Crystal, Symmetry, System, Functional, Theoretical band gap [eV]
ordered PbZr₀.₅Hf₀.₅O₃, R3m, uniaxial strain ε = +1.6% along [0001], GW (G0W0 from PBE), 3.6